First-principles data

| Formula | Space group | Functional | EFG Vzz (Ru) [×10²¹ V/m²] | Quadrupole asymmetry parameter for ruthenium | Ru NQCC (absolute value) [MHz] | Highest Ru NQR frequency [MHz] | EFG Vzz (Rh) [×10²¹ V/m²] | Quadrupole asymmetry parameter for rhodium |
|---|---|---|---|---|---|---|---|---|
| Ga₄PtRh₂Ru | R3̄m, #166 | r2SCAN meta-GGA | -1.96 | 0.00 | 21.8 | 6.53 | 0.51 | 0.00 |